Calculated properties

According to rigid-ion Morse (force field), CoNiO$_2$ [P2/m] ((010) plane strained biaxially by -3%) (remark: doubtful) has a total energy per atom referenced to zero strain of 19.83 meV per atom and an average in-plane normal stress (+ tensile, − compressive) of -11.78 GPa.
At the revPBE level, Ni$_2$SeO [P4/mmm] (under 7.5 GPa) shows a density of states N(E) averaged over approximately E$_F$ ± 0.2 eV of 0.797 states/eV per atom, a mean carrier speed at the Fermi energy of 4.506 10⁵ m/s, a spin polarisation of the electronic states near the Fermi level of -14.34 % and a largest atomic spin magnetic moment of 0.770 μB.
According to DFT (LDA), ordered Al$_2$Te$_{0.5}$Se$_{0.5}$P [Fmm2] has a density of states N(E) averaged over approximately E$_F$ ± 0.2 eV of 0.300 states/eV per atom.
At the DFT-PBEsol level, ordered Ta$_{0.5}$Nb$_{0.5}$S$_4$ [P422] (remark: doubtful: it includes the strain energy of another functional's geometry) shows a formation energy from the elements of -0.68 eV atom⁻¹.
According to rev-vdW-DF2, W$_2$Mo$_5$N$_7$ [P$\bar{6}$m2] has a density of states N(E) averaged over approximately E$_F$ ± 0.4 eV of 0.565 states/eV per atom.
At the DFT-r2SCAN level, Cs2ZrF4Br2 [P4/mmm] shows a DOS at E$_F$ of 0.418 states/eV per atom.
According to GFN1-xTB (tight binding), TaMo3S8 [Pmm2] (remark: doubtful: it relaxed to a cell whose proportions differ from the given one's by over 8%) has a density of states N(E) averaged over approximately E$_F$ ± 0.4 eV of 0.296 states/eV per atom.
According to DFT (LDA), a sheet of SnPtS4 (+0.5% biaxial strain in its plane) has an electron affinity χ of 5.18 eV.